Computed values

- Mg<sub>5</sub>CaP<sub>4</sub>(11-20) surface [P-3m1], 4.2 Å film: DFT (r2SCAN) ionization potential 4.62 eV
- PbRb<sub>2</sub>O<sub>3</sub>(110) surface [Pnma], 7.9 Å film: HSE03 ionization potential 5.02 eV
- CaS2O6 [R3], sheet, 2 layers: DFT (r2SCAN) ionization potential 8.56 eV
- LaCO(010) surface [C2/m], 7.9 Å film: HSE06@PBE ionization potential 5.42 eV
- Sr<sub>2</sub>GeAsSb(100) surface [P-1], 13.5 Å film: DFT (r2SCAN) ionization potential 3.65 eV
- BaRbBr<sub>3</sub>(100) surface [Pmmn], 12.2 Å film: DFT (LDA) ionization potential 5.69 eV
- SrBa<sub>2</sub>S<sub>3</sub>(10-10) surface [P-3m1], 15.2 Å film: HSEsol ionization potential 4.24 eV
- WAlN2 [P3m1], (11-20) surface, 6.0 Å film: hybrid DFT (HSE06) ionization potential 4.03 eV